* Si(100)-(2×1) surface with every surface dimer terminated by one Cl per atom, etch step (*Ge)2SiCl2 + Cl(g) → (*Ge)SiCl3 + *Ge• (Cl• breaking the Si-Ge back bond, from the Si side; once the site has reacted with 1 Cl2; Ge in place of two of the site's Si neighbours), 1.18 nm² surface cell: HSE06-D3(BJ)//r2SCAN+rVV10 (remark: this method missed its lab check on barriers; includes the strain of a crowded layer; semilocal DFT tends to lower or remove radicals' barriers; the path was followed in a higher electronic state; the saddle may be that of another motion) activation barrier (from the adsorbed state) 0.05 eV, reverse barrier 2.43 eV